According to r2SCAN, rhombohedral Al8PAs6Sb (space group R3m) has a lattice constant a of 4.039 Å, a lattice constant c of 79.29 Å, a density of 3.638 g/cm³ and a mean distance to the nearest neighbour of 2.455 Å.

At the evGW@r2SCAN level, orthorhombic Be2ZnSSe2 (space group Cmc2_1) shows a computed band gap of 4.9 eV.

According to PBEsol, rhombohedral YCd2AsO6 (space group R3) has a hole mass (harmonic mean over directions) of 2.679 m_e, a shear modulus (Hill average) of 71.38 GPa, a Young's modulus (Hill average) of 186.1 GPa, an elastic constant C11 of 298.9 GPa and an elastic constant C12 of 135.6 GPa.

At the PET-OMAD-S (machine-learned potential) level, tetragonal InGa2Al2Sb5 (space group I-4m2) shows an elastic constant C44 of 33.34 GPa, a Poisson's ratio (Hill average) of 0.273, a Vickers hardness (empirical estimate) of 3.840 GPa, a longitudinal speed of sound in a polycrystal of 3.999 km/s, a transverse speed of sound in a polycrystal of 2.236 km/s and an elastic Debye temperature of 238.7 K.

At the PBEsol+DMFT level, 1T-NbTe2 shows a largest lasting moment of a d shell in the paramagnet of 0.205 μB, a largest instantaneous moment of a d shell of 1.774 μB and a mass enhancement of the quasiparticles of 1.151.

According to PBEsol, orthorhombic BaCaBi2O4I2 (space group Amm2) ((001) biaxial strain, ε∥ = +3%, ε⊥ = 0) has a lowest optical phonon at the zone centre (negative if imaginary) of 33.37 cm⁻¹, a mean electronic relative permittivity of 5.034 and a long-wavelength refractive index (mean over directions) of 2.244.

At the r2SCAN+rVV10 level, hexagonal Sr2NiCuAs2 (space group P-6m2) shows a density of states within about 0.2 eV of the Fermi level of 0.447 states/eV per atom.

According to r2SCAN+D3(BJ), triclinic CuC2N2Te2 (space group P-1) has a density of states within about 0.2 eV of the Fermi level of 0.113 states/eV per atom.

According to rVV10, Ga4TeSeS2 (space group Cm) has a computed band gap of 0.4 eV.

According to PBEsol, rhombohedral Bi2CrAlO6 (space group R3) (remark: doubtful) has a hole mass (harmonic mean over directions) of 2.145 m_e.

According to PBEsol, tetragonal CuMg2AlTe4 (space group I-42m) has a volume of 30 Å³/atom.

According to PBEsol, tetragonal Ga4PAs2Sb (space group P-4m2) has a computed band gap of 0.3 eV.